Simulation summary

Cl/NiAl(110) (single adatom, bare surface) / r2SCAN+rVV10 (remark: this method missed its lab check on barriers) / E_d (hopping, easiest direction) 0.048 eV / adatom migration barrier for hopping in the second most favorable direction 0.129 eV